First-principles data

## Hf3VS2Se6 [Cm], neutral sulfur vacancy (next to 1 Hf and 2 V), supercell size: 36 atoms, reference: pure elements
rVV10 results
formation energy: 1.69 eV

## Sc2NiGa [P4/mmm], (110) surface, 9.1-Å-thick slab
r2SCAN results
vacuum work function: 3.78 eV

## NiPdCu4Si2 [Cmmm]
PBEsol results
DOS within ~0.4 eV of EF: 0.345 states/eV per atom
E_mix (ref. NiCu2Si and PdCu2Si, both I4/mmm): 15.29 meV atom⁻¹

## Hf6In2S [Fm-3m]
HISS results
calculated band gap Eg: 0.22 eV

## half-Heusler TiIrAs
PBEsol results
G_VRH: 66.44 GPa
Hill Young's modulus EH: 178.2 GPa
c11: 251.6 GPa
c12: 154.0 GPa
c44: 81.72 GPa
Poisson's ratio νH in the Hill approximation: 0.341

## YCoGe2 [Cmcm], (001) surface, 4.1-Å-thick slab
r2SCAN results
vacuum work function: 4.18 eV

## wurtzite SiC, bromine replacing carbon, 1 of 36 replaced
r2SCAN results
unit-cell parameter a: 3.094 angstrom
lattice parameter c: 5.095 angstrom
avg. dopant–NN distance (4 neighbors): 2.445 angstrom
ΔV_atom/V_atom: 2.175 %

## Ba2PbSc4O9 [R-3m]
MACE-MPA-0+D3(BJ) (machine-learned potential) results
remark: doubtful: the cell and its end members may not have kept one structure
E_mix (ref. Ba3Sc4O9 and Pb3Sc4O9, both R-3m): 20.31 meV atom⁻¹

## La3AuGa2 [P4/mmm]
r2SCAN results
unit-cell parameter a: 3.703 angstrom
lattice parameter c: 11.74 angstrom
ρ: 7.771 g/cm3
average nearest-neighbor distance: 3.260 angstrom
min. internuclear distance: 3.251 angstrom

## SrLa2Sn2 [P4/mbm]
r2SCAN results
DOS within ~0.2 eV of EF: 0.515 states/eV per atom

## SnPO3F [P21/c], sheet, 1L
rVV10 results
CBM depth below vacuum: 3.29 eV

## Zr2Zn2GaAl [P-6m2], (11-20) surface, 8.5-Å-thick slab
PBEsol results
specific surface energy: 1.82 J/m2